DFT results

| Formula | System | Method | Remark | Result |
|---|---|---|---|---|
| antiparallel bilayer of PtSe2 on SnS2 midway between AbC AcB and AbC BaC stacking | stacking order: bottom → top, anions: uppercase, in-plane lattices: strained to match | HSE06-D3(BJ) on r2SCAN+rVV10 geometries | not checked against measurements; sensitive to the layer spacing, which this method didn't relax | relative energy ΔE (reference: AbC AcB stacking) 32.66 meV per unit cell |
| 2L PtSe2 (antiparallel, AbC CbA) | εxx = εyy = -4%, atomic planes listed from the bottom, A/B/C for anions and a/b/c for cations | rev-vdW-DF2 | not checked against measurements; sensitive to the choice of valence shells | relative energy ΔE (reference: AbC AcB stacking) 91.96 meV per unit cell; vertical distance between the nearest atomic planes of adjacent layers 3.762 Å |
| an antiparallel bilayer of PtS2 with its upper layer shifted 1/6 of the cell's long diagonal from AbC CbA stacking | at +2% biaxial strain, sites lettered from the bottom, anions in capitals, AbC AcB is at 1/3 | r2SCAN+rVV10 | not checked against measurements | relative energy ΔE (reference: AbC AcB stacking) 75.19 meV per unit cell; vertical distance between the nearest atomic planes of adjacent layers 3.389 Å; change in electrostatic potential from the bottom vacuum to the top vacuum 14.8 mV |
| antiparallel bilayer SnSe2 halfway between the AbC AcB and AbC BaC stackings | εxx = εyy = -2%, atomic planes listed from the bottom, A/B/C for anions and a/b/c for cations | rev-vdW-DF2 | not checked against measurements; sensitive to the choice of valence shells | relative energy ΔE (reference: AbC AcB stacking) 21.55 meV per unit cell; vertical distance between the nearest atomic planes of adjacent layers 3.117 Å |